First-principles data

Compound & Case & Functional & Remark & Initial-state oxygen 1s core-electron binding energy minus its mean value in the film without defects [eV] & Initial-state ΔBE(O 1s) vs. the same atom without the defect [eV] \\
\hline
amorphous Ga-Zn-O with Ga:Zn = 2:1 & O atom (bonded to 2 Ga and 1 Zn; 3.33 Å from the defect) at interstitial H (charge -1; as H on metal; nearest metals Ga at 1.6 Å, Ga at 2.5 Å, Zn at 2.6 Å, Ga at 2.9 Å and Ga at 3.1 Å) & r2SCAN & not checked against measurements; a learned potential made the glass; usually not the lowest form at this charge; without the cell's charged background, about 0.2 eV higher per unit of positive charge; with the core hole its sign may differ & 0.04 & -0.07 \\
amorphous In-Ga-O with In:Ga = 1:2 & O atom (bonded to 2 In and 1 Ga; 2.78 Å from the defect) at an O vacancy (charge +2; the missing O was bonded to 3 In and 1 Ga; nearest metals Ga at 2.3 Å, In at 2.3 Å, In at 2.4 Å, In at 2.7 Å and Ga at 2.9 Å) & r2SCAN & not checked against measurements; a learned potential made the glass; without the cell's charged background, about 0.2 eV higher per unit of positive charge; with the core hole its sign may differ & 0.17 & 0.13 \\
amorphous multicomponent oxide with In, Ga and Zn cations in a mole ratio of 1:4:1 & O atom (bonded to 1 In and 2 Ga; 1.85 Å from the defect) at an O vacancy (charge +2; the missing O was bonded to 3 Ga; nearest metals Ga at 2.3 Å, Ga at 2.3 Å, Ga at 2.9 Å, Zn at 3.0 Å and Ga at 3.0 Å) & r2SCAN & not checked against measurements; a learned potential made the glass; includes a lasting rearrangement of the glass; without the cell's charged background, about 0.2 eV higher per unit of positive charge; with the core hole its sign may differ & 0.15 & 0.25 \\